Simulation summary

| compound | case | method | remark | result |
|---|---|---|---|---|
| amorphous HfO2 surface with OH at an areal density of 6.7 nm⁻² | surface Hf atom (bonded to 6 O, and to C of the adsorbate; 1.4 Å below the adsorbate-free surface's top heavy atom) beside intact adsorbed AlMe3, adsorbed at an areal density of 0.84/nm² | PBEsol ΔSCF on r²SCAN+rVV10 geometries | its lab check passed, but had no case like this; one small patch, and a learned potential made the glass; a bond of the surface opens; less sure for a transition metal in a compound | XPS chemical shift of Hf 4f7/2 from the substrate component 0.76 eV |
| Mo(110), with half a layer of O in threefold hollows (2×1) | Hf atom (in Cl3Hf; bonded to 3 Cl, and to 2 O of the surface) of reacted HfCl4 (split into Cl3Hf (on Mo and O) and Cl (on Mo)), coverage 0.89 per nm² | r²SCAN ΔSCF on r²SCAN+rVV10 geometries | not checked against measurements; other products may be lower; less sure for a transition metal in a compound | hafnium 4f7/2 core-electron binding energy shift (ΔCEBE) from Hf bonded to 4 Cl in gaseous HfCl4, after addition of the work function of the surface without adsorbate -2.70 eV; Hf 4f7/2 binding-energy shift excluding final-state relaxation, with the pre-adsorption surface work function added (reference: Hf bonded to 4 Cl in gas-phase HfCl4) -0.07 eV; final-state (FS) term of the Hf 4f7/2 CLS (ref. Hf bound to 4 Cl in HfCl4 gas, adsorbate-free surface WF added) -2.63 eV |
| SiO2(101) (α-cristobalite, single SiOH: 4.9 nm⁻²) | Hf atom (in C4H9Cl2HfO; bonded to O and 2 Cl, and to 2 O of the surface) of the adsorbed product of the step O-HfCl3* + tBuOH → O-HfCl2(OtBu)* + HCl (earlier: HfCl4 binds at O-H and loses Cl as HCl), adsorbed at an areal density of 0.61/nm² | HSE06 ΔSCF on r²SCAN+rVV10 geometries | not checked against measurements; the product may have lower forms; less sure for a transition metal in a compound | Hf 4f7/2 binding energy shift relative to Hf bonded to 4 Cl in gas-phase HfCl4 -1.48 eV |
| hydroxylated α-Al2O3(0001) (15.3 bridging OH/nm²) | Hf atom (in Cl3Hf; bonded to 3 Cl, and to 3 O of the surface) of the adsorbed product of the step O-H* + HfCl4 → O-HfCl3* + HCl, adsorbed at an areal density of 0.73/nm² | HSE06 ΔSCF on r²SCAN+rVV10 geometries | not checked against measurements; the product may have lower forms; less sure for a transition metal in a compound | Hf 4f7/2 binding energy shift relative to Hf bonded to 4 Cl in gas-phase HfCl4 -3.19 eV |
| clean Si(100)-p(2×2) with buckled dimers | Hf atom (bonded to 4 Cl, and to 2 Si of the surface) of intact adsorbed HfCl4, adsorbed at an areal density of 0.85/nm² | PBEsol ΔSCF on r²SCAN+rVV10 geometries | not checked against measurements; at best metastable, as a reacted form is lower; less sure, as electrons probably drifted into a level that the hole pulls down; less sure for a transition metal in a compound | Hf 4f7/2 binding energy shift relative to Hf bonded to 4 Cl in gas-phase HfCl4 -2.10 eV |
| gaseous tetramethoxohafnium (Hf(OMe)4) | Hf atom (bonded to 4 O), isolated molecule | HSE06 ΔSCF on r²SCAN+rVV10 geometries | its lab check passed, but lacked some of these elements; less sure for a transition metal in a compound | Hf 4f7/2 binding energy shift relative to Hf bonded to 4 Cl in gas-phase HfCl4 -2.72 eV |
| AlN(10-10), with one NH2 on each top Al and one H on each top N | Hf atom (in C9H24HfN3; bonded to 3 N, and to 2 N of the surface) of the adsorbed product of the step N-H* + Hf(NEtMe)4 → N-Hf(NEtMe)3* + HNEtMe, coverage 1.08 per nm² | PBEsol ΔSCF on r²SCAN+rVV10 geometries | not checked against measurements; the product may have lower forms; less sure for a transition metal in a compound | ΔBE(Hf 4f7/2) vs. Hf bonded to 4 N in Hf(NEtMe)4(g) -1.14 eV |
| 0.25 ML O(fcc)/Ir(111)-(2×2) | Hf atom (in HfI3; bonded to 3 I, and to 2 O and 2 Ir of the surface) of reacted HfI4 (split into HfI3 (on Ir and O) and I (on Ir)), adsorbed at an areal density of 0.98/nm² | RPBE ΔSCF on r²SCAN+rVV10 geometries | not checked against measurements; other products may be lower; less sure for a transition metal in a compound | hafnium 4f7/2 core-electron binding energy shift (ΔCEBE) from Hf bonded to 4 I in gaseous HfI4, after addition of the work function of the surface without adsorbate -2.25 eV |